Crystal & Symmetry & Case & expt. & Method & Remark & Work function Φ [eV] \\
\hline
In2 Sc1 Zn1 & Cmcm & (001)-oriented surface, film 9.9 angstroms in thickness & - & PBEsol & - & 4.01 \\
Al1 Au3 Ga2 & - & (001)-cut slab, t_film ≈ 10 Å, surface ∥ parent {001}_tet & - & r2SCAN & - & 4.11 \\
RuPdO4 & Cmmm & (010) surface, 9.5 Å film & - & mBEEF & - & 6.74 \\
As1 Ti1 Zr1 & - & (100)-cut slab, ~8 Å thick & - & MS1 & - & 3.64 \\
SrCa2Ir & Cmcm & (001) surface, 4.6 Å film & - & LDA & - & 1.70 \\
Au & R-3m & (0001) surface, 14.3 Å film & Au (phase not stated): work function 5.1 eV (typical value, very clean surface) & PBEsol+D3(BJ) & - & 5.31 \\
Ni2 Sb1 Sn1 & - & (010)-cut slab, ≈10-Å-thick layer with the outermost Sn substituted by Ge, indices in the ordered crystal's lattice basis & - & HSE06 & doubtful: the k-mesh, or the interpolation on it, may be too coarse & 4.55 \\
As4 B2 Ga1 In1 & P1 & (010)-oriented surface, film 5.5 angstroms in thickness & - & LDA & - & 5.19 \\